Relaxed structures from a DFT study of these cases:
- a Ge dangling bond (backed by three O) with added NH2 near the interface of GeO2 on Ge(001)
- a Ge dangling bond (backed by three O) near the interface of GeO2 on Ge(001)

They can include metastable forms and reference structures, such as a clean host or a free molecule. Learned potentials proposed many of the starting structures, and made any amorphous part.

A periodic cell (Ge124H7NO63), relaxed in r2SCAN:
195
Lattice="11.3532 0 0 0 11.3532 0 0.4811 -0.3806 28.5721" pbc="T T T"
H 4.272 9.337 0.04
O 10.621 10.237 0.001
O 5.062 4.772 0.114
O 5.807 0.563 0.479
O 3.186 2.814 0.821
O 8.645 8.211 0.768
H 11.184 5.407 1.031
Ge 7.215 1.334 1.268
Ge 2.017 7.444 1.285
Ge 1.998 1.623 1.41
Ge 9.814 9.442 1.367
Ge 4.303 4.009 1.521
Ge 10.214 4.344 1.537
Ge 3.855 9.168 1.483
Ge 7.486 7.107 1.618
Ge 8.604 11.171 2.636
Ge 0.202 2.715 2.739
Ge 2.951 5.625 2.726
Ge 0.206 8.362 2.718
Ge 3.051 11.164 2.715
Ge 5.93 2.748 2.819
Ge 5.752 8.343 2.819
Ge 8.75 5.581 3.011
Ge 10.078 1.245 4.077
Ge 4.5 1.233 4.161
Ge 1.568 4.175 4.178
Ge 7.196 9.838 4.16
Ge 1.534 9.866 4.172
Ge 7.271 4.144 4.3
Ge 4.409 6.9 4.253
Ge 10.22 7.005 4.291
Ge 3.036 2.712 5.531
Ge 8.722 2.676 5.595
Ge 2.982 8.409 5.583
Ge 8.683 8.439 5.572
Ge 0.114 11.245 5.596
Ge 0.217 5.546 5.691
Ge 5.821 5.529 5.693
Ge 5.866 11.232 5.658
Ge 1.577 1.325 6.968
Ge 10.112 4.117 7.039
Ge 7.274 7.01 7.008
Ge 4.414 9.807 7.024
Ge 10.071 9.833 7.048
Ge 7.296 1.297 7.053
Ge 4.406 4.094 7.063
Ge 1.617 6.989 7.07
Ge 2.986 -0.1 8.396
Ge 0.192 2.72 8.449
Ge 8.678 5.572 8.409
Ge 0.154 8.399 8.447
Ge 5.85 8.404 8.447
Ge 8.684 -0.108 8.497
Ge 5.858 2.703 8.46
Ge 3.02 5.556 8.484
Ge 4.399 1.293 9.848
Ge 7.27 4.171 9.84
Ge 1.595 9.829 9.832
Ge 10.133 1.312 9.888
Ge 1.584 4.137 9.898
Ge 4.455 6.98 9.887
Ge 10.078 6.973 9.863
Ge 7.244 9.825 9.899
Ge 8.71 2.788 11.248
Ge 0.206 -0.129 11.279
Ge 5.779 -0.118 11.289
Ge 3.025 2.717 11.306
Ge 5.856 5.546 11.3
Ge 11.498 5.565 11.287
Ge 3.024 8.435 11.263
Ge 8.668 8.391 11.302
Ge 7.206 1.398 12.576
Ge 1.59 7.013 12.645
Ge 1.631 1.261 12.722
Ge 4.427 4.153 12.744
Ge 7.236 6.972 12.732
Ge 10.134 9.812 12.683
Ge 10.104 4.161 12.75
Ge 4.382 9.834 12.777
Ge 8.636 -0.026 13.885
Ge 11.572 2.687 14.091
Ge 2.966 5.605 14.09
Ge 11.587 8.397 14.132
Ge 5.858 2.726 14.153
Ge 8.682 5.609 14.167
Ge 5.779 8.369 14.159
Ge 2.993 -0.109 14.281
Ge 7.324 9.869 15.304
Ge 10.069 1.248 15.383
Ge 1.626 4.125 15.501
Ge 7.263 4.175 15.576
Ge 4.257 7.024 15.635
Ge 10.183 6.976 15.566
Ge 4.525 1.269 15.661
Ge 1.541 9.801 15.736
Ge 9.165 8.954 16.579
Ge 8.961 2.894 16.787
Ge 10.884 10.787 16.779
Ge 6.044 -0.22 16.898
Ge 3.33 3.038 16.926
Ge 11.358 5.286 16.903
Ge 5.633 5.461 16.891
O 10.111 4.106 17.335
Ge 2.934 8.436 17.289
O 4.486 4.255 17.536
H 6.93 0.627 17.808
H 0.589 5.694 18.238
O 6.386 6.415 18.193
O 8.347 8.778 18.154
O 8.486 2.143 18.326
O 10.84 0.21 18.381
O 2.503 2.47 18.386
Ge 4.715 9.721 18.373
O 2.054 7.57 18.634
O 3.936 11.071 19.221
O 10.668 7.61 19.385
O 6.761 3.868 19.558
O 5.485 8.73 19.64
Ge 9.15 8.464 19.673
Ge 8.276 2.992 19.83
Ge 6.352 7.214 19.753
Ge 0.935 8.133 19.873
O 1.046 9.873 19.891
Ge 10.987 10.92 20.006
Ge 2.587 2.943 20.067
O 9.646 3.984 20.205
O 3.873 4.098 20.302
O 9.558 9.974 20.448
O 1.142 3.814 20.468
O 7.942 7.494 20.468
Ge 5.527 4.383 20.707
Ge 3.918 0.204 20.884
O 5.642 6.11 20.932
O 11.24 0.925 21.032
O 2.777 1.505 21.04
O 8.036 1.861 21.146
O 5.544 0.707 21.302
Ge 10.98 3.879 21.334
O 1.268 7.611 21.509
O 3.49 10.181 21.86
Ge 6.55 1.892 22.073
O 10.88 5.456 22.065
O 5.923 3.523 22.188
O 5.674 8.357 22.551
O 10.739 2.811 22.671
Ge 11.133 1.072 22.836
Ge 0.42 6.744 22.778
O 10.647 10.665 23.038
Ge 4.413 9.453 23.136
O 3.429 2.905 23.526
O 1.334 1.028 23.678
O 7.012 1.455 23.689
O 7.697 6.364 23.687
O 10.444 7.565 23.653
Ge 6.115 7.14 23.758
H 3.958 3.612 23.915
O 1.687 6.256 23.893
O 4.669 6.115 23.974
O 3.244 8.609 24.12
O 5.077 10.776 24.074
O 8.003 10.205 24.234
H 8.987 1.72 24.268
Ge 6.66 -0.045 24.517
N 9.834 1.215 24.526
Ge 2.163 2.279 24.546
Ge 9.674 10.707 24.48
Ge 9.232 6.661 24.581
Ge 3.179 6.916 24.55
O 1.106 3.61 24.951
O 10.029 5.174 25.057
O 6.079 8.224 25.155
H 10.197 1.648 25.378
O 2.932 1.576 25.963
Ge 11.269 4.333 25.971
O 8.757 7.575 26.01
O 10.199 10.004 25.966
O 6.676 0.452 26.19
O 3.09 6.666 26.284
O 1.638 10.347 26.32
Ge 7.111 7.929 26.521
O 0.527 7.824 26.749
O 10.442 2.991 26.78
Ge 11.57 9.528 26.921
Ge 2.728 0.188 26.981
O 0.76 5.203 27.237
O 6.405 6.495 27.209
O 4.263 10.737 27.28
Ge 1.717 6.687 27.404
Ge 6.003 10.847 27.479
O 8.169 4.31 27.636
O 6.908 9.326 27.551
Ge 9.411 3.198 28.211
O 1.88 0.628 28.446
Ge 6.989 5.365 28.417
O 8.664 1.623 28.507

A periodic cell (Ge124H7NO63), relaxed in r2SCAN:
195
Lattice="11.3532 0 0 0 11.3532 0 0.4811 -0.3806 28.5721" pbc="T T T"
O 4.988 4.831 0.138
H 4.31 9.346 0.081
O 5.782 0.596 0.512
O 3.147 2.832 0.835
O 8.588 8.23 0.797
H 11.131 5.456 1.044
Ge 7.191 1.36 1.302
Ge 2.034 7.456 1.305
Ge 9.765 9.476 1.335
Ge 1.963 1.646 1.447
Ge 4.263 4.027 1.539
Ge 3.853 9.196 1.513
Ge 10.179 4.408 1.617
Ge 7.445 7.13 1.669
Ge 0.19 8.4 2.681
Ge 3.037 11.192 2.741
Ge 8.584 11.189 2.655
Ge 0.175 2.752 2.771
Ge 5.905 2.779 2.836
Ge 2.934 5.642 2.763
Ge 5.728 8.371 2.869
Ge 8.72 5.635 3.08
Ge 10.054 1.265 4.094
Ge 4.483 1.262 4.183
Ge 1.547 4.199 4.211
Ge 1.511 9.883 4.174
Ge 7.18 9.866 4.19
Ge 7.244 4.166 4.329
Ge 4.39 6.915 4.286
Ge 10.213 7.068 4.307
Ge 3.016 2.732 5.553
Ge 8.699 2.691 5.612
Ge 2.954 8.424 5.596
Ge 8.67 8.474 5.599
Ge 0.096 11.26 5.604
Ge 5.8 5.546 5.724
Ge 0.193 5.582 5.704
Ge 5.846 11.257 5.679
Ge 1.559 1.334 6.978
Ge 10.093 4.136 7.045
Ge 7.263 7.026 7.022
Ge 4.394 9.82 7.033
Ge 7.28 1.312 7.075
Ge 4.388 4.106 7.086
Ge 1.601 7.004 7.09
Ge 10.059 9.857 7.07
Ge 2.967 -0.093 8.406
Ge 8.66 5.58 8.421
Ge 8.669 -0.094 8.516
Ge 0.172 2.73 8.452
Ge 5.84 2.713 8.477
Ge 3.001 5.564 8.501
Ge 5.832 8.415 8.455
Ge 11.49 8.411 8.461
Ge 1.582 9.833 9.843
Ge 4.384 1.295 9.856
Ge 10.119 1.322 9.9
Ge 1.568 4.136 9.904
Ge 7.256 4.177 9.852
Ge 4.444 6.985 9.896
Ge 10.065 6.976 9.869
Ge 7.23 9.828 9.907
Ge 0.19 -0.129 11.286
Ge 5.764 -0.119 11.292
Ge 3.008 2.713 11.311
Ge 8.693 2.79 11.259
Ge 5.842 5.546 11.309
Ge 11.483 5.561 11.287
Ge 3.011 8.434 11.269
Ge 8.652 8.388 11.305
Ge 7.187 1.395 12.581
Ge 1.58 6.999 12.639
Ge 1.621 1.25 12.727
Ge 4.412 4.146 12.745
Ge 7.23 6.965 12.737
Ge 10.12 9.803 12.684
Ge 10.094 4.158 12.753
Ge 4.375 9.829 12.778
Ge 8.616 -0.038 13.879
Ge 11.564 2.68 14.085
Ge 2.954 5.594 14.091
Ge 11.575 8.373 14.122
Ge 5.835 2.716 14.158
Ge 8.673 5.597 14.172
Ge 5.773 8.36 14.154
Ge 2.985 -0.127 14.283
Ge 7.31 9.858 15.306
Ge 10.06 1.234 15.361
Ge 1.619 4.109 15.5
Ge 7.25 4.159 15.571
Ge 4.265 7.005 15.624
Ge 10.18 6.957 15.571
Ge 4.509 1.251 15.67
Ge 1.55 9.752 15.72
Ge 9.16 8.94 16.562
Ge 10.894 10.754 16.711
Ge 8.939 2.863 16.768
Ge 3.319 3.024 16.933
Ge 11.344 5.25 16.903
Ge 5.633 5.449 16.893
Ge 6.019 11.105 16.904
O 10.073 4.09 17.31
Ge 2.931 8.367 17.285
O 4.494 4.231 17.524
H 6.896 0.592 17.83
O 6.356 6.434 18.194
O 8.375 8.798 18.158
O 10.884 0.157 18.326
O 8.476 2.13 18.319
H 0.569 5.587 18.256
O 2.486 2.489 18.407
Ge 4.684 9.697 18.38
O 2.079 7.374 18.568
O 3.937 11.076 19.215
O 10.652 7.469 19.328
O 6.78 3.908 19.548
Ge 9.188 8.407 19.651
O 5.482 8.734 19.653
O 1.127 9.669 19.689
Ge 8.278 3.003 19.81
Ge 6.352 7.22 19.763
Ge 0.942 7.936 19.796
Ge 11.131 10.776 19.885
Ge 2.63 2.966 20.083
O 9.681 3.962 20.191
O 3.871 4.18 20.26
O 9.719 9.876 20.442
O 7.953 7.49 20.46
O 1.163 3.758 20.57
Ge 5.532 4.394 20.701
Ge 3.991 0.204 20.881
O 11.63 0.714 20.91
O 5.671 6.117 20.957
O 2.954 1.58 21.087
O 8.054 1.875 21.122
O 5.638 0.626 21.298
Ge 10.966 3.797 21.366
O 1.215 7.462 21.458
O 3.51 10.195 21.849
Ge 6.581 1.873 22.065
O 5.885 3.478 22.151
O 10.875 5.288 22.242
Ge 11.333 0.968 22.628
O 10.64 2.576 22.568
O 5.696 8.38 22.564
Ge 0.414 6.655 22.804
O 10.37 10.924 23.028
Ge 4.431 9.479 23.14
O 1.413 0.974 23.626
O 3.397 2.931 23.631
O 10.444 7.51 23.637
O 7.017 1.488 23.695
O 7.703 6.379 23.717
Ge 6.123 7.158 23.771
O 1.706 6.246 23.92
O 4.673 6.133 23.972
H 3.9 3.638 24.053
O 3.227 8.626 24.074
O 5.056 10.809 24.092
O 7.96 10.252 24.35
Ge 6.628 0.02 24.558
Ge 2.104 2.259 24.587
Ge 9.233 6.676 24.629
Ge 3.193 6.947 24.551
Ge 9.599 10.885 24.607
H 9.084 1.878 24.76
O 0.941 3.523 24.887
N 9.761 1.229 25.141
O 10.017 5.206 25.177
O 6.045 8.23 25.172
O 10.337 9.764 25.693
O 2.81 1.569 26.034
Ge 11.273 4.327 26.032
H 9.887 1.408 26.126
O 8.722 7.572 26.056
O 6.553 0.562 26.218
O 3.126 6.775 26.293
O 1.644 10.273 26.396
Ge 7.082 7.974 26.542
O 0.487 7.766 26.914
Ge 11.527 9.479 26.906
Ge 2.67 0.168 27.046
O 10.472 3.09 26.985
O 0.939 5.143 27.206
O 6.353 6.58 27.288
Ge 1.777 6.679 27.435
O 4.219 10.758 27.354
O 6.906 9.408 27.527
Ge 5.96 10.905 27.502
O 8.099 4.351 27.69
Ge 9.351 3.287 28.325
O 1.821 0.602 28.513
Ge 6.927 5.416 28.467
O 10.873 9.93 28.471
O 8.641 1.679 28.56

A periodic cell (Ge124H7NO63), relaxed in r2SCAN:
195
Lattice="11.3532 0 0 0 11.3532 0 0.4811 -0.3806 28.5721" pbc="T T T"
O 4.982 4.831 0.128
H 4.363 9.314 0.093
O 5.784 0.592 0.528
O 3.14 2.836 0.83
O 8.562 8.237 0.792
H 11.138 5.463 1.03
Ge 7.192 1.372 1.3
Ge 2.066 7.455 1.313
Ge 9.745 9.493 1.283
Ge 1.954 1.657 1.454
Ge 4.262 4.027 1.531
Ge 3.874 9.199 1.518
Ge 10.182 4.41 1.59
Ge 7.438 7.13 1.675
Ge 0.194 8.421 2.635
Ge 8.591 11.198 2.643
Ge 3.046 11.2 2.729
Ge 0.174 2.767 2.772
Ge 5.908 2.79 2.832
Ge 2.948 5.643 2.771
Ge 5.735 8.373 2.885
Ge 8.73 5.635 3.065
Ge 10.058 1.273 4.089
Ge 4.487 1.27 4.175
Ge 1.549 4.21 4.211
Ge 1.513 9.889 4.154
Ge 7.19 9.877 4.187
Ge 7.251 4.175 4.323
Ge 4.398 6.916 4.296
Ge 10.22 7.085 4.277
Ge 3.02 2.738 5.549
Ge 8.701 2.697 5.607
Ge 2.953 8.43 5.588
Ge 8.68 8.482 5.587
Ge 0.103 11.266 5.593
Ge 0.195 5.602 5.692
Ge 5.811 5.55 5.726
Ge 5.851 11.267 5.672
Ge 1.565 1.339 6.973
Ge 10.098 4.148 7.033
Ge 7.274 7.034 7.017
Ge 4.397 9.828 7.023
Ge 7.284 1.319 7.071
Ge 4.394 4.11 7.082
Ge 1.604 7.013 7.086
Ge 10.067 9.863 7.062
Ge 2.973 -0.087 8.401
Ge 0.177 2.739 8.442
Ge 8.667 5.587 8.417
Ge 5.838 8.422 8.446
Ge 8.675 -0.089 8.508
Ge 5.845 2.718 8.476
Ge 3.006 5.571 8.495
Ge 0.142 8.419 8.458
Ge 7.262 4.183 9.847
Ge 1.588 9.84 9.84
Ge 4.39 1.299 9.852
Ge 10.126 1.329 9.891
Ge 1.574 4.142 9.898
Ge 4.45 6.992 9.889
Ge 10.071 6.982 9.866
Ge 7.235 9.834 9.9
Ge 0.195 -0.122 11.28
Ge 5.77 -0.115 11.289
Ge 3.013 2.717 11.305
Ge 8.7 2.794 11.253
Ge 5.848 5.553 11.303
Ge 11.489 5.567 11.284
Ge 3.017 8.44 11.265
Ge 8.658 8.394 11.299
Ge 7.197 1.397 12.577
Ge 1.586 7.006 12.637
Ge 1.627 1.254 12.723
Ge 4.419 4.15 12.737
Ge 10.1 4.163 12.748
Ge 7.236 6.972 12.731
Ge 10.126 9.809 12.68
Ge 4.381 9.833 12.775
Ge 8.622 -0.037 13.881
Ge 5.843 2.72 14.149
Ge 11.569 2.683 14.081
Ge 2.962 5.597 14.082
Ge 11.581 8.382 14.122
Ge 8.679 5.604 14.165
Ge 5.781 8.366 14.152
Ge 2.99 -0.123 14.28
Ge 7.317 9.859 15.313
Ge 10.067 1.236 15.361
Ge 1.628 4.111 15.492
Ge 7.256 4.166 15.563
Ge 4.272 7.006 15.615
Ge 10.185 6.961 15.567
Ge 4.52 1.255 15.661
Ge 1.556 9.759 15.726
Ge 9.168 8.94 16.57
Ge 10.894 10.757 16.718
Ge 8.944 2.87 16.759
Ge 3.331 3.026 16.921
Ge 11.354 5.253 16.893
Ge 5.638 5.452 16.888
Ge 6.023 11.11 16.906
O 10.087 4.089 17.3
Ge 2.942 8.364 17.279
O 4.495 4.238 17.522
H 6.899 0.597 17.832
H 0.581 5.591 18.245
O 6.362 6.44 18.184
O 8.402 8.814 18.178
O 10.837 0.143 18.345
O 8.471 2.139 18.306
O 2.508 2.472 18.392
Ge 4.689 9.695 18.379
O 2.094 7.368 18.564
O 3.92 11.064 19.209
O 10.665 7.448 19.331
O 6.771 3.909 19.54
O 5.493 8.734 19.65
Ge 9.2 8.379 19.667
O 1.123 9.666 19.651
Ge 8.27 3.008 19.8
Ge 6.351 7.212 19.76
Ge 0.956 7.932 19.787
Ge 11.117 10.748 19.889
Ge 2.629 2.958 20.066
O 9.668 3.98 20.169
O 3.865 4.171 20.266
O 1.147 3.749 20.509
O 7.956 7.461 20.456
O 9.742 9.826 20.5
Ge 5.528 4.385 20.703
Ge 3.989 0.21 20.87
O 11.61 0.668 20.939
O 5.661 6.111 20.951
O 2.921 1.567 21.075
O 8.065 1.88 21.112
O 5.637 0.657 21.24
Ge 10.966 3.832 21.328
O 1.234 7.495 21.46
O 3.519 10.211 21.854
Ge 6.593 1.862 22.06
O 5.888 3.47 22.15
O 10.889 5.325 22.186
Ge 11.296 1.012 22.622
O 10.665 2.634 22.557
O 5.694 8.38 22.552
Ge 0.401 6.689 22.789
O 10.167 -0.186 23.149
Ge 4.447 9.493 23.142
O 3.367 2.897 23.62
O 10.389 7.534 23.553
O 1.324 0.961 23.691
O 7.023 1.467 23.679
O 7.684 6.379 23.709
Ge 6.096 7.143 23.752
O 4.635 6.125 23.93
O 1.662 6.285 23.945
H 3.905 3.58 24.037
O 3.221 8.641 24.052
O 5.077 10.813 24.091
Ge 3.18 6.967 24.536
O 7.919 10.196 24.497
Ge 6.64 0.046 24.601
Ge 2.086 2.248 24.603
Ge 9.214 6.721 24.603
Ge 9.558 10.837 24.752
O 0.895 3.494 24.875
O 10.076 5.298 25.162
O 5.974 8.188 25.169
O 10.485 9.562 25.491
H 9.975 1.74 25.567
N 9.341 0.967 25.701
O 2.787 1.557 26.049
Ge 11.296 4.387 26.021
O 8.682 7.594 26.038
O 6.418 0.617 26.239
O 3.14 6.817 26.281
O 1.631 10.253 26.432
Ge 7.04 7.99 26.523
H 9.167 0.85 26.691
O 10.461 3.141 26.93
Ge 11.506 9.437 26.88
Ge 2.625 0.169 27.08
O 0.492 7.739 27.052
O 1.02 5.124 27.189
O 6.333 6.61 27.317
Ge 1.831 6.67 27.459
O 6.877 9.441 27.486
O 4.16 10.764 27.454
Ge 5.904 10.922 27.52
O 8.095 4.379 27.679
Ge 9.352 3.307 28.285
O 10.716 9.955 28.363
O 1.763 0.631 28.531
Ge 6.917 5.428 28.469
O 8.636 1.699 28.551

A periodic cell (Ge124H7NO63), relaxed in r2SCAN:
195
Lattice="11.3532 0 0 0 11.3532 0 0.4811 -0.3806 28.5721" pbc="T T T"
O 4.981 4.833 0.134
H 4.301 9.349 0.076
O 5.773 0.597 0.508
O 3.14 2.834 0.831
O 8.581 8.232 0.793
H 11.124 5.457 1.041
Ge 7.182 1.361 1.298
Ge 2.025 7.459 1.301
Ge 9.759 9.478 1.333
Ge 1.956 1.648 1.443
Ge 4.256 4.029 1.535
Ge 3.844 9.199 1.509
Ge 10.171 4.409 1.613
Ge 7.438 7.133 1.665
Ge 0.182 8.402 2.679
Ge 3.03 11.194 2.737
Ge 8.575 11.191 2.651
Ge 0.167 2.753 2.767
Ge 5.897 2.781 2.833
Ge 2.925 5.645 2.759
Ge 5.72 8.373 2.864
Ge 8.712 5.636 3.076
Ge 10.046 1.267 4.091
Ge 4.475 1.264 4.18
Ge 1.539 4.202 4.206
Ge 1.503 9.885 4.17
Ge 7.172 9.868 4.186
Ge 7.236 4.168 4.325
Ge 4.382 6.917 4.282
Ge 10.204 7.069 4.304
Ge 3.008 2.734 5.55
Ge 8.691 2.693 5.609
Ge 2.947 8.426 5.592
Ge 8.661 8.476 5.595
Ge 11.441 11.263 5.6
Ge 5.792 5.549 5.72
Ge 0.185 5.583 5.701
Ge 5.838 11.26 5.675
Ge 1.551 1.337 6.975
Ge 10.085 4.138 7.042
Ge 7.254 7.028 7.018
Ge 4.385 9.823 7.029
Ge 7.271 1.314 7.071
Ge 4.379 4.109 7.082
Ge 1.593 7.007 7.086
Ge 10.05 9.86 7.066
Ge 2.959 -0.09 8.402
Ge 0.164 2.732 8.449
Ge 8.652 5.583 8.417
Ge 8.66 -0.092 8.512
Ge 5.832 2.716 8.474
Ge 2.993 5.567 8.497
Ge 5.824 8.417 8.451
Ge 11.482 8.414 8.457
Ge 7.247 4.18 9.848
Ge 1.573 9.836 9.839
Ge 4.376 1.298 9.852
Ge 10.111 1.325 9.896
Ge 1.56 4.138 9.9
Ge 4.436 6.988 9.893
Ge 10.057 6.979 9.866
Ge 7.221 9.831 9.903
Ge 5.755 -0.116 11.289
Ge 11.535 -0.126 11.282
Ge 3 2.716 11.307
Ge 8.685 2.793 11.255
Ge 5.833 5.549 11.306
Ge 11.475 5.564 11.284
Ge 3.002 8.437 11.265
Ge 8.644 8.39 11.301
Ge 7.179 1.398 12.577
Ge 1.572 7.002 12.636
Ge 1.613 1.253 12.723
Ge 4.403 4.149 12.742
Ge 10.086 4.161 12.749
Ge 7.222 6.968 12.733
Ge 10.112 9.806 12.68
Ge 4.367 9.832 12.774
Ge 8.608 -0.035 13.876
Ge 11.555 2.683 14.082
Ge 2.946 5.597 14.087
Ge 11.566 8.376 14.118
Ge 5.827 2.719 14.154
Ge 8.665 5.6 14.169
Ge 5.765 8.363 14.151
Ge 2.977 -0.124 14.28
Ge 7.302 9.861 15.303
Ge 10.052 1.236 15.358
Ge 1.61 4.112 15.496
Ge 7.242 4.162 15.568
Ge 4.257 7.009 15.62
Ge 10.172 6.96 15.568
Ge 4.501 1.255 15.666
Ge 1.542 9.755 15.716
Ge 9.152 8.943 16.558
Ge 10.886 10.757 16.708
Ge 8.931 2.866 16.765
Ge 3.311 3.027 16.929
Ge 11.336 5.253 16.899
Ge 5.625 5.453 16.889
Ge 6.011 11.109 16.901
O 10.065 4.093 17.307
Ge 2.923 8.37 17.282
O 4.486 4.234 17.52
H 6.888 0.595 17.827
O 6.347 6.438 18.189
O 8.367 8.801 18.155
O 10.876 0.16 18.324
O 8.467 2.134 18.316
H 0.56 5.59 18.253
O 2.48 2.491 18.403
Ge 4.675 9.7 18.377
O 2.071 7.377 18.563
O 3.928 11.08 19.213
O 10.643 7.472 19.324
O 6.772 3.912 19.544
Ge 9.18 8.41 19.648
O 5.474 8.739 19.649
O 1.119 9.671 19.684
Ge 8.27 3.008 19.807
Ge 6.344 7.224 19.758
Ge 0.934 7.939 19.791
Ge 11.124 10.778 19.883
Ge 2.622 2.969 20.078
O 9.672 3.967 20.188
O 3.862 4.185 20.255
O 9.711 9.879 20.44
O 7.945 7.493 20.456
O 1.154 3.761 20.564
Ge 5.522 4.399 20.696
Ge 3.983 0.208 20.878
O 11.625 0.716 20.908
O 5.661 6.121 20.952
O 2.948 1.585 21.084
O 8.045 1.881 21.12
O 5.63 0.63 21.295
Ge 10.959 3.8 21.361
O 1.208 7.465 21.454
O 3.502 10.2 21.848
Ge 6.571 1.878 22.062
O 5.875 3.484 22.147
O 10.869 5.29 22.239
Ge 11.328 0.971 22.626
O 10.633 2.578 22.563
O 5.688 8.385 22.561
Ge 0.407 6.658 22.8
O 10.372 10.921 23.026
Ge 4.424 9.483 23.138
O 1.409 0.98 23.622
O 3.391 2.938 23.628
O 10.439 7.513 23.635
O 7.006 1.495 23.693
O 7.696 6.383 23.712
Ge 6.117 7.162 23.768
O 1.7 6.248 23.915
O 4.667 6.137 23.969
H 3.895 3.643 24.052
O 3.221 8.63 24.072
O 5.048 10.813 24.09
O 7.954 10.259 24.341
Ge 3.187 6.95 24.548
Ge 6.621 0.025 24.554
Ge 2.099 2.264 24.584
Ge 9.226 6.678 24.625
Ge 9.593 10.891 24.601
H 9.075 1.884 24.739
O 0.934 3.528 24.884
N 9.755 1.239 25.123
O 10.008 5.207 25.173
O 6.041 8.235 25.169
O 10.321 9.776 25.701
O 2.805 1.575 26.031
Ge 11.264 4.33 26.028
H 9.885 1.427 26.106
O 8.716 7.575 26.052
O 6.55 0.563 26.216
O 3.119 6.775 26.289
O 1.635 10.282 26.388
Ge 7.077 7.976 26.538
O 0.482 7.772 26.903
Ge 11.521 9.485 26.902
Ge 2.664 0.172 27.041
O 10.465 3.09 26.98
O 0.926 5.148 27.203
O 6.348 6.58 27.282
O 4.213 10.76 27.346
Ge 1.768 6.683 27.43
O 6.899 9.409 27.525
Ge 5.954 10.906 27.498
O 8.093 4.352 27.686
Ge 9.344 3.287 28.321
O 1.816 0.604 28.508
Ge 6.92 5.418 28.462
O 10.876 9.93 28.472
O 8.633 1.68 28.556
